Simulation summary

crystal, symmetry, theory, ε1 at 633 nm, imaginary permittivity ε″ at 633 nm
intermetallic YIr2Al10, Cmcm, r2SCAN meta-GGA, 7.9, 32
intermetallic CaCoGa5, P4/mmm, r2SCAN meta-GGA, 3.8, 29
intermetallic YPd4In8, I4/mmm, r2SCAN meta-GGA, -5.4, 23
intermetallic SrCaRh2In4, Amm2, r2SCAN meta-GGA, -3.6, 11
lanthanum rhodium indium germanide (La3RhIn3Ge2), P-62m, r2SCAN meta-GGA, 7.2, 27
WCrRhIr, Pmmm, r2SCAN meta-GGA, 1.1, 41
La2Pd6GeB, R-3m, r2SCAN meta-GGA, 1.9, 17
intermetallic TaPd4Pt, C2/m, r2SCAN meta-GGA, 3.3, 27
intermetallic Sr2Ag6InGa, C2/m, r2SCAN meta-GGA, -10, 12
Pd6Cu5Al, Cmmm, r2SCAN meta-GGA, -10, 19
Ba2Sc2Sb2P, I4/mmm, r2SCAN+rVV10, 10, 9.6
intermetallic MnRhAl2, P4/mmm, r2SCAN meta-GGA, -2.5, 20